First-principles data

Q: What does r²SCAN+rVV10 give for I/Ge(100), coverage 12.5 I nm⁻², adsorbed on the clean p(2×2) buckled-dimer reconstruction (1.28 nm² slab cell) (remark: a lower structure may exist; a rebuilt layer, which a real surface needn't reach; from a provisional projection)?
A: The mean I-Ge ICOHP for added I bonded to 1 Ge is -4.40 eV and the average covalent bond order ICOBI between I and Ge for newly added I bonded to 1 Ge is 0.91.